Computed values

* clean (110)-oriented GaAs surface, surface Ga atom (bonded to 3 As, and to N of the adsorbate; 0.2 Å below the adsorbate-free surface's top heavy atom) beside intact adsorbed Ta(NMe2)5, surface concentration Γ = 0.74 nm⁻²: r2SCAN+rVV10 shortest bond length Ga-As 2.43 Å, longest bond length Ga-As 2.52 Å, bond length Ga-N (to the adsorbate) 2.03 Å